## 3C-carborundum, biaxial ε_∥ = +1%, (111) plane
DFT (PBEsol) results
E_strained − E_unstrained: 3.570 meV atom⁻¹
average in-plane stress (σ_xx + σ_yy)/2 (tensile > 0): 5.691 GPa

## Ca2RuNiGe2 [P-4m2]
DFT (PBEsol) results
electronic density of states near the Fermi level (within about 0.2 eV): 0.608 states/eV per atom
VRH shear modulus G: 40.44 GPa
Young's modulus E in the Hill approximation: 100.9 GPa
elastic constant C11: 141.2 GPa
elastic constant C12: 50.32 GPa
elastic constant C13: 48.68 GPa

## Li2CaLa3Co3Cu3 [C2]
PET-OMat-S (machine-learned potential) results
V/N: 20.4 Å³ per atom

## AlB2-type yttrium disilicide, +2.4% [1-100] uniaxial strain
SCAN+rVV10 results
remark: doubtful
E_strained − E_unstrained: -7.265 meV atom⁻¹

## Ca4AuZn [P4/mmm]
DFT (PBEsol) results
incompressibility: 30 GPa

## GaIn4P2As3 [I-4m2]
PET-MAD-S 1.6 (machine-learned potential) results
lowest zone-centre optic mode frequency (negative when imaginary): 47.08 cm-1

## TiGe [P-6m2], constrained to the SnGe lattice
rev-vdW-DF2+SOC results
net spin moment: 0.25 μB per atom

## TiZn [P4/nmm]
HSE06 hybrid DFT results
lowest zone-centre optic mode frequency (negative when imaginary): 130.3 cm-1

## KYSe2 [R-3m]
PET-OMat-S (machine-learned potential) results
V/N: 29.6 Å³ per atom

## ordered Mg0.25Hg0.75S0.5Se0.25Te0.25 [Cm]
DFT (PBEsol) results
V/N: 27.6 Å³ per atom

## NbSi [Pm-3m]
MACE-MPA-0 (machine-learned potential) results
ΔE relative to Cmcm: 350.9 meV atom⁻¹

## Ti2GaN [R-3m]
r2SCAN meta-GGA results
electrical resistivity at 300 K: 23.9 micro-ohm cm

## MgCo2P2 [I4/mmm]
r2SCAN meta-GGA results
V/N: 12.5 Å³ per atom

## AuRhSe2 [R-3m]
PET-OMAD-S (machine-learned potential) results
elastic constant C44: 14.65 GPa
Poisson's ratio (Hill): 0.377
polycrystalline longitudinal sound velocity: 3.658 km/s
isotropic aggregate V_S: 1.627 km/s
Debye temperature derived from elastic moduli: 197.0 K

## Ge7C [Amm2]
HISS results
electronic density of states near the Fermi level (within about 0.2 eV): 0.036 states/eV per atom

## theta-Al2O3 [C2/m], -1.5% uniaxial strain along [010]
MS-B86bl results
E_strained − E_unstrained: 2.510 meV atom⁻¹
longitudinal stress in uniaxial tension (+) or compression (−): -5.405 GPa